First-principles data

Si–N bond scission by aqueous HF/H₃PO₄ in the SiN_x model cluster SiF₃-NHSiH₃ (reactants plus 3 explicit H2O, preformed etchant complex conc. 1 M, associative mechanism) was studied in LC-ωPBE-D3(BJ)/SMD//B3LYP-D4 (remark: this method missed its lab check), where its relative Gibbs energy of intermediate 3 (adduct, 25 °C, separated reactants = 0) equals -45.9 kJ mol⁻¹ and its ΔG of the product complex vs. separated reactants (25 °C) equals -53.1 kJ mol⁻¹.
Within r2SCAN-D4/SMD//B3LYP-D4, the aqueous etch step in which acid hydrolysis with H₃O⁺ breaks the Si-N bond of Si(NH₂)₂-NH in silicon nitride modeled as the ring cluster Si(NH₂)₂NH(SiH₂NH)₂ (explicit solvation by 3 further H2O, 1 mol dm⁻³ etchant, by an associative mechanism) (remark: this method missed its lab check) is found to have a relative Gibbs energy of intermediate 3 (adduct, 25 °C, separated reactants = 0) of -59.7 kJ mol⁻¹, a ΔG of adduct intermediate IM4 with respect to the separate reactants at 25 °C of -4.9 kJ mol⁻¹, a Gibbs free energy at 25 °C of adduct intermediate Int5 referenced to the infinitely separated reactants of -18.0 kJ mol⁻¹, a Gibbs free energy of TS6 (Si-N bond cleavage) relative to the separated reactants at 25 °C of -14.7 kJ mol⁻¹ and a ΔG of the product complex vs. separated reactants (25 °C) of -116.9 kJ mol⁻¹.
Within r2SCAN-D4/SMD//B3LYP-D4, the aqueous cleavage of the Si-O bond of SiF3-OAs(OH)2 (a cluster model of arsenic-doped oxide) by water (helped by H3PO4) (explicit solvation by 3 further H2O, 1 mol dm⁻³ etchant, by an associative mechanism) (remark: this method missed its lab check) is found to have a relative Gibbs energy of intermediate 3 (adduct, 25 °C, separated reactants = 0) of 19.5 kJ mol⁻¹ and a ΔG of the product complex vs. separated reactants (25 °C) of 23.1 kJ mol⁻¹.
Within ωB97M-V/C-PCM//B3LYP-D4, water attack facilitated by HF(aq) on the SiN_x model cluster SiF₃-N(SiH₃)₂ with rupture of the Si–N bond (explicit solvation by 3 further H2O, 1 mol dm⁻³ etchant, by an associative mechanism) (remark: this method missed its lab check; a structure keeps a stray imaginary mode) is found to have a relative Gibbs energy of intermediate 3 (adduct, 25 °C, separated reactants = 0) of -22.9 kJ mol⁻¹.